First-principles data

Task: estimate the LDA result for Mo3 S8 Ta1 (P6̄m2) (-1% biaxial strain in the (0001) plane).
Answer: calculated bandgap 0.00 eV

Task: estimate the r2SCAN result for NbAl5 (P6322).
Answer: volume 16.0 Å3/atom

Task: estimate the PBEsol result for Hf1 O6 Sr2 Ta1 (I4/m).
Answer: softest optical mode frequency at q = 0 (negative if unstable) -43.58 cm-1

Task: estimate the PBE0@PBE result for an isolated sheet of Bi1 Ge1 Sb1 Te4 (+3% biaxial strain in its plane).
Answer: calculated lowest direct band-gap energy E_dir 1.419 eV